Calculated properties

SnGeSi4 (I-4m2), 1 + 1 superlattice by vdW-DF → ΔHf 0.11 eV/atom
InNi2Ag (P4/mmm, No. 123) by r²SCAN → ΔHf 0.04 eV/atom